{"formula": "Sc6PtTe2", "sg": "P31m, No. 157", "xc": "BEEF-vdW", "near-Fermi-level density of states (DOS, window half-width ≈ 0.4 eV) [states/eV per atom]": 1.109}
{"formula": "Ag2SnGeTe4", "sg": "Fmm2, No. 42", "case": "neutral Sn vacancy (V_{Sn}), calculated in a cell of 32 atoms", "xc": "HSE06", "near-Fermi-level density of states (DOS, window half-width ≈ 0.4 eV) [states/eV per atom]": 0.324}